Formula, Symmetry, System, Method, Remark, Result
Zr(NEtMe)4 adsorbed on bare AlN(10-10), -, 0.59 intact molecules per nm², HSE06-D3//r2SCAN+rVV10, "not checked against measurements; partly dissociated, with a bond stretched by over 18%", adsorption energy E_ads (negative = exothermic) -6.45 eV
a free-standing (001) film of 5 cation layers cut from non-polar orthorhombic (Pbcn) HfO2, -, "indexed on a 4.9 × 5.7 × 5.2 Å cell, bare", r2SCAN+rVV10, not checked against measurements, ⟨M–O⟩ bond length of 2-coordinated surface O atoms 1.96 Å; average Bader charge of 2-fold coordinated surface O -1.26 e; ⟨M–O⟩ bond length of 3-coordinated surface O atoms 2.14 Å; average Bader charge of 3-fold coordinated surface O -1.36 e
CHOH on O-precovered Ru(0001) (3.9 O/nm²), -, 1.02 nm² surface supercell, rev-vdW-DF2, -, "Bader charge on the adsorbate (net) -0.28 e; work function change upon adsorption, ΔΦ -0.44 eV; top harmonic vibrational frequency of the adsorbed species 3518 cm⁻¹"
bare α-Al2O3(0001), -, "C atom (bonded to 3 H and N; one of 3 alike) of intact adsorbed NMe3, coverage 0.73 per nm²", r2SCAN ΔSCF on r2SCAN+rVV10 geometries, -, C 1s XPS peak position on a binding-energy scale zeroed at the adsorbate-free surface's vacuum level and calibrated with one measured line 291.42 eV
reaction [Zn(HO2)2(H2O)3] + HO2⁻ ⇌ [Zn(HO2)3(H2O)2]⁻ + H2O in aqueous solution, -, "ligand, in any protonation state: peroxide", r2SCAN-D4/SMD//B3LYP-D4 with no outer waters, the same calculation in ωB97M-V/SMD missed its lab check; the method's mean absolute error on like measurements is 8.8 log units, base-10 logarithm of the binding constant K at 25 °C 8.6
gas-phase Ga(C2H5)3 + BH3 ligand-exchange product complex before dissociation into GaH(C2H5)2 and BH2CH2CH3, -, singlet spin state, ωB97M-V//ωB97X-D3(BJ), not checked against measurements, relative enthalpy at 298 K (vs. separated reactants) -147.9 kJ mol⁻¹
hafnium nitride, "Fm-3m, No. 225", "vacancy-mediated migration of lithium, substitutional on the Hf site, paired with V_Hf", RPBE on r2SCAN geometries, the same calculation in r2SCAN missed its lab check, extrinsic diffusion activation energy (fixed vacancy concentration) 3.40 eV
"SiMe3Cl adsorbed on hydroxylated wurtzite ZnO(0001), with 5.6 bridging OH per nm²", -, "coverage 0.92 per nm², reacted: split into SiC3H9 (on O) and Cl (on Zn), 1 Si-Cl bond opened", RPBE-D3//r2SCAN+rVV10, not checked against measurements; the slab has an unscreened polarization field; other products may be lower, adsorption energy of the reacted state relative to the gas-phase molecule (negative if exothermic) -2.71 eV
Fe2P-type Pt2Ge, P-62m, r2SCAN structure, r2SCAN + spin-orbit coupling + Boltzmann transport with a constant mean free path, the same calculation in r2SCAN missed its lab check; the mean Hall coefficient's sign depends on the scattering that is assumed, ordinary Hall coefficient for B ∥ a and ωcτ ≪ 1 at 295 K (RH < 0 for electrons) 6.23 ×10⁻¹⁰ m³/C; ordinary part of the weak-field Hall coefficient at 295 K for H//c (RH < 0 if electron-like) -6.08 ×10⁻¹⁰ m³/C; orientationally averaged weak-field ordinary Hall coefficient at 295 K 2.13 ×10⁻¹⁰ m³/C
gaseous NiCpF, -, name: (cyclopentadienyl)fluoronickel, ωB97M-V//ωB97X-D3(BJ), -, weight of Ni-centered 3d orbitals in the relaxed anion's excess-electron orbital 74 %; weight of C-centered 2p orbitals in the relaxed anion's excess-electron orbital 12 %; weight of Ni-centered 4s orbitals in the relaxed anion's excess-electron orbital 11 %; rms radius of the added electron's orbital at the anion equilibrium geometry 1.3 Å
solid LiF, Fm-3m, etch reaction LiF(s) + 2 NH3(g) → LiF(NH3)2(g), r2SCAN+rVV10, -, overall reaction energy per removed atom 1.36 eV
amorphous In-Ga-Zn oxide (In:Ga:Zn = 5:1:6), -, "O atom (bonded to 2 In and 2 Zn; 3.63 Å from the defect) (the higher in coupling of 2 such) at an O vacancy (charge 0; the missing O was bonded to 2 In and 2 Zn; nearest metals Zn at 1.7 Å, In at 1.8 Å, In at 2.0 Å, Zn at 2.4 Å and Zn at 3.1 Å)", LAK on r2SCAN geometries, such values missed their lab check; a learned potential made the glass, C_Q(¹⁷O) 2.81 MHz